At the LDA level, V15Al (space group Pm-3m) shows a N(E) within ~0.4 eV of E_F of 1.444 states/eV per atom.
According to HSE, a neutral Ir-on-Ge antisite defect in CaIr2SiGe (space group P4/nmm) (supercell of 30 atoms) has a N(E) within ~0.4 eV of E_F of 0.308 states/eV per atom.
At the HSE level, a neutral Ni vacancy in NiAg2Zn5 (space group I4/mmm) (32-atom cell) shows a N(E) within ~0.4 eV of E_F of 0.221 states/eV per atom.
According to GGA-PBEsol, neutral interstitial Al in Hf2CoCu3Al2 (space group P3m1) (supercell of 32 atoms) has a N(E) within ~0.4 eV of E_F of 0.448 states/eV per atom.
According to TM, CaIrCoSi2 (space group I-4m2) has a N(E) within ~0.4 eV of E_F of 0.383 states/eV per atom.
At the SCAN+rVV10 level, TiPtPd (space group Pnma) shows a N(E) within ~0.4 eV of E_F of 0.561 states/eV per atom.
According to GAM, RbIn4 (space group I4/mmm) has a N(E) within ~0.4 eV of E_F of 0.368 states/eV per atom.
At the BEEF-vdW level, In incorporated on the Ti sublattice (site 1 of 2) in Ni3Ti-type TiPt3 (1-in-8 replacement) (remark: doubtful: the average over energy may be far from the value at the Fermi level itself, and can even change the other way) shows a N(E) within ~0.4 eV of E_F of 0.528 states/eV per atom.